Calculated properties

Formula	Space group	Theory	CIELAB lightness L*	CIELAB a* (+ red, − green)	CIELAB b*	Chroma C*
Ta2Fe3Si	P6_3/mmc, no. 194	r²SCAN	79	2	-2	3
NbNi9Ga2	P4/mmm, no. 123	r²SCAN	83	1	3	3
YMg3Ir	P2_1/m, no. 11	r²SCAN	81	1	3	4
Ca2Pd2Ag	C2/c, no. 15	r²SCAN	76	3	5	6